First-principles data

W3Se4S2, ultrathin sheet by GFN1-xTB (tight binding) (remark: doubtful: the cell and its end members may not have kept one structure) -> mixing energy relative to isostructural WS2 and WSe2 sheets -7.742 meV/atom